First-principles data

Crystal, Space group, System, Functional, Remark, Surface energy [J/m²]
TiV3Al2C2(11-20) surface, "P3m1, trigonal", thickness t = 5.8 Å, revPBE, doubtful: it includes the strain energy of another functional's geometry, 2.69
NbWMo(100) surface, "Fmm2, orthorhombic", thickness t = 4.8 Å, PBE, -, 3.24